Computed values

Crystal & Space group & Case & Theory & Remark & Result \\
\hline
HfVS2Se2 & - & In substituting for V in a sheet, 1 in 6 & DFT-PBEsol & doubtful: the cells may be in different spin or electronic states, so their differences needn't come from the stated change & average DOS within approximately ±0.4 eV of the Fermi level 0.363 states/eV per atom; spin polarization near the Fermi level 24.98 %; net spin magnetization integrated over the cell 1.974 μ_B; max. atomic spin moment m$_{s}$ 0.839 μ_B \\
TaCuZn2 & P4mm & - & r²SCAN-L & - & average DOS within approximately ±0.4 eV of the Fermi level 0.407 states/eV per atom \\
YWO$_{4}$ & C2/c & Y-site Ti (TiY), 1 out of 4 & DFT-HSE06 & - & average DOS within approximately ±0.4 eV of the Fermi level 0.007 states/eV per atom; net spin magnetization integrated over the cell 3 μ_B; max. atomic spin moment m$_{s}$ 0.850 μ_B \\
MgScCo$_{4}$B$_{4}$ & P4/mmm & - & TM & - & average DOS within approximately ±0.4 eV of the Fermi level 0.414 states/eV per atom \\
Sr$_{3}$NbTi$_{2}$O$_{9}$ & P$\bar{3}$m1 & - & GAM & - & average DOS within approximately ±0.4 eV of the Fermi level 0.220 states/eV per atom \\
Mg$_{9}$LaRh$_{3}$ & P$\bar{1}$ & - & HSEsol & - & average DOS within approximately ±0.4 eV of the Fermi level 0.491 states/eV per atom \\
La4SnAsS2 & P2/m & neutral H interstitial, 32-atom cell & DFT-PBEsol & - & average DOS within approximately ±0.4 eV of the Fermi level 0.370 states/eV per atom \\
L12 TaCo$_{3}$ & Pm$\bar{3}$m & Ta-site Ru (RuTa), 1 out of 8 & N12 & - & average DOS within approximately ±0.4 eV of the Fermi level 1.137 states/eV per atom \\
MoWRh6Al4 & I4/mmm & - & DFT-PBEsol & - & average DOS within approximately ±0.4 eV of the Fermi level 0.406 states/eV per atom; Hill shear modulus 136.8 GPa; Young's modulus E in the Hill approximation 345.6 GPa; max. Γ phonon freq. (computed cell) 384.1 1/cm; excess enthalpy over a mechanical mixture of P4/mmm WRh$_{3}$Al$_{2}$ and P4/mmm MoRh$_{3}$Al$_{2}$ -1.673 meV per atom; VRH Poisson's ratio 0.263 \\
Zr$_{7}$C$_{2}$N$_{5}$ & C2/m & neutral interstitial H ($\mathrm{H_{i}}$), supercell size: 42 atoms & DFT-PBEsol & - & average DOS within approximately ±0.4 eV of the Fermi level 0.284 states/eV per atom \\
Pd$_{2}$Zn$_{3}$ & R$\bar{3}$m & - & MS1 & doubtful & average DOS within approximately ±0.4 eV of the Fermi level 0.210 states/eV per atom \\
GaAl$_{2}$N$_{2}$As & P3m1 & Al-site Zn (ZnAl) (site 3 of 4), 1 out of 16 & DFT-r2SCAN & - & average DOS within approximately ±0.4 eV of the Fermi level 0.069 states/eV per atom \\